{"formula": "Na6Fe2O5 (sodium iron oxide)", "sg": "Cm", "xc": "SOGGA", "theoretical electronic band gap [eV]": 1.1}
{"formula": "Ga2SeS", "sg": "P2/m", "case": "+0.5% uniaxial strain along [010]", "xc": "HSE06", "theoretical electronic band gap [eV]": 2.1}
{"formula": "helium (He)", "sg": "Fm-3m", "xc": "HSE06+D3", "theoretical electronic band gap [eV]": 20.5}
{"formula": "PtTi2SiGe", "sg": "I4/m", "xc": "HISS+SOC", "theoretical electronic band gap [eV]": 0.0}